{"formula": "niobium silicide (NbSi2)", "sg": "#180", "case": "C at a vacancy trap on the Nb sublattice, C at a site neighboring 4 Si", "xc": "r²SCAN", "shortest C-Si distance [Å]": 1.96, "distance of C from the nearest ideal Si site (an occupied one) [Å]": 1.68, "distance of C from the nearest vacated Nb site [Å]": 2.6}